First-principles data

r2SCAN predicts that BiAsO4 (I4_1/amd) has a r2SCAN electronic dielectric constant of 4.41. r2SCAN predicts that KNaAs2H4 (C2/c) has a r2SCAN electronic dielectric constant of 3.72. r2SCAN predicts that CaAgAsO4 (Cmcm) has a r2SCAN electronic dielectric constant of 3.50. r2SCAN gives ScOCl (R-3m) a r2SCAN electronic dielectric constant of 3.71. r2SCAN gives ordered NaI0.5Br0.5 (R-3m) a r2SCAN electronic dielectric constant of 3.00. r2SCAN predicts that orthorhombic perovskite KCaF3 has a r2SCAN electronic dielectric constant of 2.01. r2SCAN gives LiPbLaCl6 (P3) a r2SCAN electronic dielectric constant of 4.03. r2SCAN gives CsSbO2 (Pma2) a r2SCAN electronic dielectric constant of 3.56.